Within DFT (r2SCAN), a Zn atom (neighbours O at 1.86, 1.96 and 2.04 Å; nearest metal Ga at 2.76 Å; 2.26 Å from the defect) at an O vacancy with one H 2.6 Å away (charge 0; as H on metal; the missing O was bonded to 1 Ga and 3 Zn; the metals nearest to the vacant site are Ga at 2.0 Å, Zn at 2.3 Å, Zn at 2.6 Å, Zn at 2.8 Å and Zn at 3.3 Å) in a-InGaZnO<sub>4</sub> at a low density of 5.53 g/cm³ (remark: a learned potential made the glass; the structure isn't a minimum in HSE06; it may ionize in a larger cell; this form is never the stable one in HSE06) is found to have a s-orbital spin population in the atom's PAW sphere of 0.030 electrons, an α minus β p-electron population in the atom's PAW sphere of 0.023 electrons and a net spin of d character in the atom's projector augmented-wave sphere of 0.007 electrons.